Simulation summary

r-TiAl₂(001), 6.0 Å thick film | revPBE (remark: doubtful: it includes the strain energy of another functional's geometry) | surface energy 1.45 J/m²
TaNb2C3 [I4/mmm], (001) surface, 13.4 Å film | r2SCAN (remark: doubtful: it includes the strain energy of another functional's geometry) | surface energy 1.52 J/m²
SnGeO4 [Pmn21], (100) surface, 9.3 Å film | PBEsol+D3(BJ) (remark: doubtful: it includes the strain energy of another functional's geometry) | surface energy 2.03 J/m²
HfTiSi₄(010) [Amm2, #38], 3.6 Å thick film | PBE | surface energy 1.94 J/m²
LiOsO₃(112̄0) [R3̄c, #167], 7.6 Å thick film | r2SCAN | surface energy 1.46 J/m²
GaAlO3 [R-3], (11-20) surface, 7.4 Å film | PBE | surface energy 1.52 J/m²
HfOS [P213], (001) surface, 8.5 Å film | PW91 (remark: doubtful: it includes the strain energy of another functional's geometry) | surface energy 1.54 J/m²
TaCu [R-3m], (10-10) surface, 4.0 Å film | PBE | surface energy 1.94 J/m²
InBPAs [P3m1], (11-20) surface, 3.7 Å film | revPBE (remark: doubtful: it includes the strain energy of another functional's geometry) | surface energy 0.16 J/m²
ScPdZnAl(110) [F4̄3m, #216], 6.8 Å thick film | LDA (remark: doubtful: it includes the strain energy of another functional's geometry) | surface energy 1.72 J/m²
ZrTiGe₂(010) [Amm2, #38], 5.8 Å thick film | PBEsol (remark: doubtful: it includes the strain energy of another functional's geometry) | surface energy 1.79 J/m²
CoNiAl₂(110) [P4/mmm, #123], 6.0 Å thick film | PET-OMat-S (machine-learned potential) | surface energy 1.77 J/m²